First-principles data

| Formula | Space group | System | Theory | Cl site moment, m(Cl) [μ_B] |
|---|---|---|---|---|
| Co | Fm-3m | adsorbed atomic Cl on the (111) surface, unreconstructed, with the B step (close-packed, with a triangular microfacet), on the vicinal (332) surface with terraces 11.3 Å wide, one Cl per 7.3 Å of step, with Cl in the terrace's middle, in an fcc hollow, bonded to 3 Co of the terrace | r2SCAN+rVV10 on rescaled PBEsol geometries | 0.1 |